At the r2SCAN on r2SCAN+rVV10 geometries level, a surface Ti atom (bonded to 5 N, and to Ga of the adsorbate; level with the adsorbate-free surface's top heavy atom) beside the adsorbed product of the step GaMe3 → GaMe2* + Me* on bare TiN(100) (coverage 0.86 per nm²) (remark: the program warned about the relaxation's electronic state; the product may have lower forms) shows a ground-state q$_{Bader}$(Ti) of 1.72 e and a net Bader charge of the core-ionized titanium atom, core-hole charge included of 1.35 e.

At the DFT (r2SCAN) level, aluminum on the yttrium site next to a vacancy on the oxygen sublattice in cubic Y$_{2}$O$_{3}$ (lowest-energy structure taken separately for each charge) (remark: not checked against measurements) shows a relaxation volume for q = +1, E$_{F}$ at the VBM of -14.3 Å3 and an Ω$_{rel}$ for q = +1 with E$_{F}$ at the conduction-band minimum of -10.0 Å3.

According to PBEsol on HSE06 geometries, aluminum on the silicon site next to boron on the carbon site in 4H-SiC (4H polytype, charge +1, spin 1/2, on the hexagonal site of Si and the quasi-cubic site of C, about Cs symmetry, nucleus: Si with 3 C at 1.86 to 1.90 Å and 1 B at 1.96 Å, 1.96 Å from the atom with the most spin, mean of 2 alike) (remark: this charge is never the stable one; probably depends on the cell's size) has a ∫(ρ↑ − ρ↓) dV over the atom's Voronoi cell of 0.025 electrons.

According to LAK on r2SCAN geometries, a Zn atom (bonded to 4 O; 2.43 Å from the defect) at interstitial H (charge -1; as a hydroxyl; nearest metals Zn at 2.4 Å, In at 2.7 Å, In at 2.8 Å, In at 2.8 Å and Ga at 3.4 Å) in amorphous In-Ga-Zn-O (In:Ga:Zn = 4:2:3) (remark: such values missed their lab check; a learned potential made the glass; it may ionize in a larger cell; metals trap two of the electrons, and in HSE06 such forms are almost never as stable as charge +1; includes a lasting rearrangement of the glass) has a C_Q (e²qQ/h) of ⁶⁷Zn of 24.0 MHz.

According to DFT (PBEsol), Zn at the Σ5 (310)[001] symmetric tilt grain boundary in fcc Al (0.99 solute atoms per nm²) (remark: the same calculation in r2SCAN missed its lab check) has a most negative segregation energy among the sites, from the most stable site in bulk Al (negative = attractive) of -0.15 eV.

At the r2SCAN+rVV10 level, antipolar Pbca-ZrO$_{2}$ with 6.25% of the host cations replaced by lutetium and 1.56% of the oxygen sites left vacant to compensate (Zr$_{30}$Lu$_{2}$O$_{63}$ SQS supercell, one configuration, matched to the polar phase's (001) plane at -2% biaxial strain, own lowest-energy orientation) shows a Lu effective coordination number of 6.4, an average bond length of Lu of 2.219 Å, a Zr effective coordination number of 6.7, an average bond length of Zr of 2.146 Å, an O effective coordination number of 3.4 and an average bond length of O of 2.147 Å.

At the hybrid DFT (HSE06) level, a gallium-on-arsenic antisite defect next to a gallium-on-arsenic antisite defect in cubic GaAs (charge +1, spin 1/2, about Cs symmetry, nucleus: Ga with 5 Ga at 2.38 to 2.91 Å, part of the defect, 2.91 Å from the atom with the most spin) (remark: the ground state is unsure; the isotropic part lacks core polarization) shows a gallium-69 contact hyperfine constant of 1.68 MHz and a Ga-69 dipolar hyperfine constant A$_{dip}$ (A∥ = A$_{iso}$ + 2A_dip) of -3.85 MHz.

At the harmonic transition-state theory on optB88-vdW//rev-vdW-DF2 level, the reaction Rh(CH2CHCH2)(CO)2* → Rh(CH2CHCH)(CO)2* + H* on Rh(211) precovered with 7.5 CO per nm² (1.07 nm² cell) (remark: the same calculation in rev-vdW-DF2 missed its lab check on clean surfaces' barriers; the layer rearranges into a higher form than its reference, and a lower one may exist; the barrier may be too high, as the path starts above the reactants' lowest state; may be too fast, as any rise to the separated fragments isn't counted) shows a log10 of the rate constant of the forward reaction in s⁻¹ at 200 °C of 3.6, a log10 of the rate constant of the forward reaction in s⁻¹ at 300 °C of 5.2 and a log10 of the rate constant of the forward reaction in s⁻¹ at 400 °C of 6.3.

At the r2SCAN ΔSCF on r2SCAN+rVV10 geometries level, a C atom (bonded to 3 C and Ir) of intact adsorbed (1,5-cyclooctadiene)(ethylcyclopentadienyl)iridium on Ir(111), with a quarter layer of O in fcc hollows (2×2) (coverage 0.98 per nm²) (remark: not checked against measurements) shows a core-level C 1s binding-energy shift (relative to C bonded to 3 C and Ir in gaseous Ir(EtCp)(cod), after adding the adsorbate-free surface's work function) of 0.57 eV, an initial-state part of the C 1s shift (relative to C bonded to 3 C and Ir in gaseous Ir(EtCp)(cod), after adding the adsorbate-free surface's work function) of 2.17 eV and a final-state (screening) part of the C 1s shift (relative to C bonded to 3 C and Ir in gaseous Ir(EtCp)(cod), after adding the adsorbate-free surface's work function) of -1.60 eV.

At the DFT (r2SCAN) level, 4H-SiC (P63mc) with Sb on 0.781% of the C sites (3.8×10²⁰ cm⁻³) (periodic array of neutral dopants, site beside 4 Si (hexagonal), at the undoped r2SCAN lattice, site symmetry 3m, no spin-orbit coupling) (remark: not checked against measurements; another form is close in energy, and other methods may prefer it) shows an ε$_{F}$ − ε$_{c}$ for the undoped host with a jellium background at matched electron concentration of 0.212 eV.

At the hybrid DFT (HSE06) level, the H-decorated O vacancy close to the interface of SiO$_{2}$ on Si(001) (5.3 Å into the a-SiO$_{2}$ from interface 1) (remark: one site in one model; this method missed its lab check) shows an isotropic 29Si hyperfine splitting constant of the atom bearing the most spin density, in the 0 charge state of -1141.4 MHz.

According to PW6B95-D3(BJ)//ωB97X-D3(BJ), gaseous RuCl2F2 has an energy of the triplet relative to the quintet of 3.8 kJ/mol and an energy of the singlet relative to the quintet of 8.7 kJ/mol.

According to HSE06 on r2SCAN geometries, a Zn atom (bonded to 4 O; 3.81 Å from the defect) at an O vacancy (charge +2; the missing O was bonded to 1 Ga and 2 Zn; nearest metals Zn at 1.7 Å, Ga at 2.6 Å, Zn at 3.1 Å, Zn at 3.2 Å and Ga at 3.3 Å) in amorphous ternary oxide containing gallium and zinc in a mole ratio of 1 to 2 (remark: such values missed their lab check; a learned potential made the glass) has a C_Q (e²qQ/h) of ⁶⁷Zn of 27.6 MHz.

According to r2SCAN+rVV10//rev-vdW-DF2, the decomposition of AlH(CH$_{3}$)$_{2}$* to Al(CH$_{3}$)$_{2}$* + H* over Al/Co-terminated CoAl(110) in the presence of coadsorbed CH$_{2}$CHCH$_{2}$ (3.3 nm⁻²) (surface cell area 0.91 nm²) (remark: this method puts whole depositions too far uphill; the slab's lower magnetic state isn't used) has a ΔE$_{rxn}$ (species adsorbed separately) of -0.20 eV.

According to RPBE-D3(0) on r2SCAN+rVV10 geometries, one H$_{2}$ molecule on defect-free suspended single-layer 1H-WSe$_{2}$ (remark: r2SCAN+rVV10 missed its lab check on the few such cases measured) has an E$_{ad}$ at the equilibrium physisorption distance (negative means bound) of -0.083 eV.

According to r2SCAN+rVV10, a C atom (in C3H9Si; bonded to 3 H and Si; one of 3 alike) of reacted SiMe3Cl (split into C3H9Si (on O) and Cl (on Zr)) on OH-terminated m-ZrO$_{2}$(001) (7.5 bridging OH nm⁻²) (coverage = 0.93/nm2) (remark: other products may be lower) has a C-H bond length (min) of 1.09 Å, a maximum bond distance r$_{max}$(C–H) of 1.10 Å, a r(C-Si) of 1.87 Å and a Δz above the uppermost heavy atom of the adsorbate-free surface of 1.7 Å.

According to harmonic transition-state theory on RPBE//rev-vdW-DF2, the reaction N2H4* → 2 NH2* on Ru(10-15) precovered with 1.8 (EtCp) per nm² (1.69 nm² cell) has a log10 of the rate constant of the forward reaction in s⁻¹ at 200 °C of 12.5, a log10 of the rate constant of the forward reaction in s⁻¹ at 300 °C of 12.7, a log10 of the rate constant of the forward reaction in s⁻¹ at 400 °C of 12.8 and a log10 of the reverse reaction rate per site in s⁻¹ at unit coverages and 300 °C of -11.3.

At the HSE06 on r2SCAN geometries level, an O atom (bonded to 1 In and 3 Zn; 2.94 Å from the defect) at interstitial H (charge -1; as H on metal; nearest metals In at 1.8 Å, Zn at 1.9 Å, Zn at 2.5 Å, Zn at 3.0 Å and Zn at 3.0 Å) in amorphous In-Ga-Zn-O (In:Ga:Zn = 1:3:6) (remark: such values missed their lab check; a learned potential made the glass; usually not the lowest form at this charge) shows a C_Q (e²qQ/h) of ¹⁷O of 1.97 MHz.

According to DD-RSH-CAM, iodine on the arsenic site in ordered Ga$_{0.875}$Al$_{0.125}$As (F$\bar{4}$3m) (ordered alloy, 16e, local environment 1Al+3Ga, average bond 2.45 Å) has a minimum I–Al interatomic distance in charge state 0 of 2.72 Å and an I off-site displacement, q = 0 of 0.25 Å.

At the r2SCAN molecular dynamics level, the recoil ejection of AlF from the surface of fluorinated α-Al2O3(0001), with 15.3 bridging F per nm² (kick along the outward normal to the group AlF as a whole with ligands that it shared with its neighbours, which has 3 Al-O, 2 Al-F and 1 F-Al bonds to the surface and whose Al lies 0.84 Å below the highest atom, 1.37 nm² cell at 0 K, one trajectory after a recoil of 7.416 eV, the departing fragment being the kicked atoms with any ligands that hung on them, less any that have broken away) (remark: may be off, as the trajectory didn't conserve energy well) shows a drag-back force on the escaping fragment at 154.67 fs of -3.78 eV/Å.

According to optB88-vdW//rev-vdW-DF2, the reaction Al(CH$_{3}$)$_{3}$* → Al(CH$_{3}$)$_{2}$* + CH$_{3}$* on Al/Sc-terminated Al$_{3}$Sc(111) precovered with 8.6 Cl per nm² (surface cell area 1.16 nm²) (remark: this method puts whole depositions too far uphill; the layer rearranges into a higher form than its reference, and a lower one may exist) has a ΔE$_{rxn}$ (species adsorbed separately) of -0.46 eV.

According to HISS + one-dimensional multiphonon theory with HSE06 coupling, boron at an interstitial site in alpha-quartz SiO$_{2}$ (M$_{tot}$ = 1 μ_B at q = +2, M$_{tot}$ = 0 μ_B at q = +1, metastable state at q = +1) (remark: one charge is never the lowest (negative U); one vibration describes it poorly; other routes probably dominate; depends on where the coupling is taken; such values missed their lab check badly, and real capture can be far faster) has a σ$_{n}$ (direct multiphonon, 300 K, q = +2) of 1.5e-18 cm².

At the rev-vdW-DF2 level, the reaction Al(EtCp)(CH3)* → Al(CH3)* + (EtCp)* on Al/Ru-terminated RuAl(110) shows a breaking Al-C bond distance at the TS of 2.67 Å, a transition-state imaginary-mode wavenumber with immobile slab atoms, sign dropped of 101 cm-1, a net Bader charge of the adsorbate at the transition state of 0.18 e and a change in forward activation energy on including zero-point energy of -0.01 eV.

At the HSE06 on r2SCAN geometries level, a Zn atom (bonded to 4 O; 3.85 Å from the defect) at an O vacancy holding one H (charge +1; as H on metal; the missing O was bonded to 2 In and 1 Ga; nearest metals Ga at 1.9 Å, In at 2.3 Å, In at 2.3 Å, Zn at 3.0 Å and In at 3.7 Å) in amorphous In-Ga-Zn-O (In:Ga:Zn = 1:2:1) (remark: such values missed their lab check; a learned potential made the glass) shows a C_Q (e²qQ/h) of ⁶⁷Zn of 18.7 MHz.

According to rev-vdW-DF2, Sc in place of one Si atom 4.4 Å below the Co/Si-terminated CoSi(100) surface (remark: this method missed its lab check on pure metals; the clean slab may be magnetic) has a Sc_Si defect formation energy with chemical potentials from solid Sc and solid Si of 0.77 eV.

At the rev-vdW-DF2 level, the transition state for diffusion of O into the W(100) surface (1.2 O atoms/nm², between its most stable site on the surface and that up to 2.15 Å deep) shows a maximum host-atom displacement of 0.57 Å and an E$_{strain}$(host) of 2.13 eV.

At the RPBE//r2SCAN+rVV10 level, the reaction Zr(OCH3)2* + F* + CH3OH(g) → Zr(OCH3)3* + HF(g) at a top Zr atom (originally bonded to 6 F; already out on the surface, 6.4 Å from its lattice site) on fluorinated ($\bar{1}$11) surface of monoclinic ZrO$_{2}$ with 18.0 F atoms per nm² (1.33 nm² supercell with the surface rebuilt) (remark: not checked against measurements; includes a rearrangement of the surface; the surface has many rebuilt forms, and lower ones may exist; the surface is metastable, as it has a lower form) shows a reaction energy of the ligand's uptake of 0.50 eV.

At the ωB97M-V/SMD//B3LYP-D4 with no outer waters level, the aqueous conversion of [Zn(CH2N5)2(OH)(H2O)]⁻ (distorted tetrahedral, singlet, ligand bound by 2 ring N) to [Zn(CH2N5)2(OH)]⁻ (trigonal planar, singlet, ligand bound by 2 ring N) (balanced by liquid water; ligand, in any protonation state: 5-aminotetrazolate) (remark: not checked against measurements) shows a ΔG⦵ at 25 °C of 17.7 kJ mol⁻¹.

At the LAK on r2SCAN geometries level, a Ga atom (bonded to 4 O; 3.24 Å from the defect) at interstitial H (charge -1; as a hydroxyl; nearest metals Zn at 2.4 Å, Zn at 2.4 Å, Zn at 2.5 Å, Zn at 2.8 Å and In at 2.9 Å) in amorphous In-Ga-Zn-O (In:Ga:Zn = 1:1:2) (remark: such values missed their lab check; a learned potential made the glass; it may ionize in a larger cell; metals trap two of the electrons, and in HSE06 such forms are almost never as stable as charge +1; includes a lasting rearrangement of the glass) shows a ⁷¹Ga quadrupolar coupling constant C_Q of 9.2 MHz.

At the DFT (r2SCAN) level, an extra Fe atom in amorphous HfO2 (charge 0, mean over cells' lowest sites) (remark: this method missed its lab check; a learned potential made the glass; charge or spin leaves the guest in some cells) shows a separation of the iron atom from its closest neighbor of 1.95 Å.

According to HSE06 at r2SCAN's lattice, silicon on the hafnium site next to interstitial oxygen in HfO$_{2}$ (Pca2$_{1}$) (charge -2, at a 3-fold site of O, C1 symmetry, local vibrational mode: the highest of 3 found about its light atoms, mainly a stretch of Si-O) (remark: its lab check passed, but had no case like this) has a harmonic vibrational frequency of 866 cm-1.

According to rev-vdW-DF2, adsorbed SiH$_{3}$ on Si-terminated CoSi$_{2}$(111) carrying 9.9 pre-adsorbed Cl per nm² (surface cell area 1.12 nm²) (remark: the surface itself rearranges; the layer rearranges into a lower form than its reference; an adsorbed state may be short-lived; the layer has a lower arrangement that the search missed; may include a further rebuilding of the surface) has a shortest Si-Si bond length at the adsorbate/surface interface of 2.43 Å and a r$_{max}$(Si–H), adsorbate-internal bonds of 1.49 Å.